Computed values

HISS run on TiRh4Zn2Ge (space group P4/mmm), P4/mmm order with 67% unlike pairs (remark: doubtful: it includes the strain energy of another functional's geometry) finished: E − E(P4/mmm order, 100% unlike pairs) = 8.057 meV per atom
OFR2 run on MgMnRu4Ga2 (space group P4/mmm), P4/mmm order with 33% unlike pairs (remark: doubtful: it includes the strain energy of another functional's geometry) finished: E − E(P4/mmm order, 100% unlike pairs) = 44.89 meV per atom
r2SCAN run on Sr4CuAuAs2 (space group P4/mmm), P4/mmm order with 33% unlike pairs finished: E − E(P4/mmm order, 100% unlike pairs) = 123.4 meV per atom
WC run on MgTiRh4Zn2 (space group I-4m2) (remark: doubtful: it includes the strain energy of another functional's geometry) finished: E − E(P4/mmm order, 100% unlike pairs) = 15.09 meV per atom
r2SCAN+rVV10 run on V2Mn4GeSi (space group P4/mmm), P4/mmm order with 33% unlike pairs (remark: doubtful: it includes the strain energy of another functional's geometry) finished: E − E(P4/mmm order, 100% unlike pairs) = 181.8 meV per atom